{"formula": "Rh", "sg": "Fm-3m", "case": "(111) cleavage through a layer of substitutional Au on Rh sites, Au areal density 4.0 nm⁻², i.e. 1 per 4 in-plane primitive cells, uncharged cell, interlayer spacing 2.19 Å at the cut", "xc": "DFT (r2SCAN)", "remark": "this method missed its lab check; r2SCAN probably overstates the clean faces' magnetism", "E_seg per Au atom (bulk → relaxed cleavage surface, negative values weaken cohesion) [eV]": -1.09, "relative change in relaxed W_sep vs. the pure crystal [%]": -15.4}